Sn on the Mg site (SnMg) in magnesium oxide (MgO) (charge +1, spin 1/2, about Oh symmetry, nucleus: Sn with 6 O at 2.18 Å, part of the defect and with the most spin) was studied in r2SCAN on HSE06 geometries (remark: this charge is never the stable one; the isotropic part lacks core polarization), where its isotropic ¹¹⁹Sn hyperfine coupling constant A_iso equals -26083 MHz and its anisotropic part (A∥ − a)/2 of the ¹¹⁹Sn hyperfine interaction equals 0.00 MHz.
Within r2SCAN on HSE06 geometries, the complex formed by Fe on the Ga site and Si on the Ga site (FeGa–SiGa) in β-gallium oxide [C2/m] (charge +1, spin 5/2, on the Ga site with 4 O at a mean 1.84 Å and the Ga site with 6 O at a mean 2.00 Å, about Cs symmetry, nucleus: Fe with 6 O at 1.95 to 2.12 Å, part of the defect and with the most spin) (remark: transition-metal guests' couplings missed their lab check; the orbital term is left out, and may be large) is found to have an isotropic ⁵⁷Fe hyperfine coupling constant A_iso of -16.6 MHz and an axial component T of the ⁵⁷Fe hyperfine tensor (A∥ = a_iso + 2T) of -0.08 MHz.
Within RPBE//rev-vdW-DF2, Rh(C2H4)2(2,4-pentanedionate) adsorbed on Rh(111) with a precoverage of 10.2 Si per nm² (1.57 nm² cell, acac: acetylacetonate) (remark: the same calculation in rev-vdW-DF2 missed its lab check on clean surfaces; the surface itself rearranges; a bond is so stretched that an adsorbate may be little more than its pieces; an adsorbed state may be short-lived) is found to have an Ead (negative = bound) of -1.48 eV.
Decohesion at a (0001) layer of iridium atoms substituting for cobalt in hexagonal cobalt (Co) [P63/mmc] (Ir areal density 4.78 nm⁻², i.e. 1 per 4 in-plane primitive cells, uncharged cell, interlayer spacing 1.98 Å at the cut) was studied in r2SCAN+rVV10 on rescaled PBEsol geometries (remark: not checked against measurements), where its relaxed work of separation W_sep (both surfaces combined) equals 4.95 J/m2.